First-principles data

At the DFT-PBE level, TiW2VSi4 [No. 25] shows a formation energy of -0.22 eV/atom. According to DFT (r2SCAN), ordered Hf0.75Ti0.25O2 [No. 21] has a calculated smallest direct gap of 3.399 eV. According to DFT (r2SCAN), FeCoPdNi [No. 47] ((100)-plane biaxial strain: +3%, cell clamped out of plane) (remark: doubtful) has a mean Fermi velocity of 4.871 10⁵ m/s. According to DFT-PBE, ordered Cd0.25Zn0.75Se [No. 25] (biaxially strained by +1.2% in the (100) plane) has a volume of 25.4 Å³/atom. According to PET-OMat-S (machine-learned potential), Fe2OF3 [Cmcm] (-0.5% biaxial strain in the (001) plane) (remark: not the ground state) has a volume of 12.0 Å³/atom. At the HSE06@PBE level, CaGaGeH [No. 156] (biaxially strained by +1% in the (0001) plane) shows a calculated smallest direct gap of 1.145 eV. According to vdW-DF-cx, WCr3O12 [No. 6] (in the WMo3O12 lattice) (remark: doubtful) has a calculated band gap of 0.67 eV. According to DFT-PBEsol, Ti3Hf2CrN6 [P-6] has a formation energy of -1.39 eV/atom. According to PET-OMat-S (machine-learned potential), SrScFeMnO6 [No. 146] has a lowest optical phonon at the zone centre (negative if imaginary) of 125.8 cm⁻¹. At the DFT-PBEsol level, ordered Mg0.5Zn0.5GeO2 [No. 156] shows a volume of 14.2 Å³/atom. At the DFT-PBE level, ordered Cd0.4Zn0.6O [No. 44] (in the Mg2Zn3O5 lattice) (remark: doubtful: the gap is so narrow that the bands may be crossed or inverted) shows a calculated smallest direct gap of 0.122 eV. Experimentally, Cd0.4Zn0.6O (alloy, wurtzite, P63mc) has an optical gap of 2.95 eV (direct, electrodeposited polycrystalline film, optical transmission). At the WC level, L12 LuGa3 shows a density of states within about 0.2 eV of the Fermi level of 0.379 states/eV per atom and a mean Fermi velocity of 8.031 10⁵ m/s.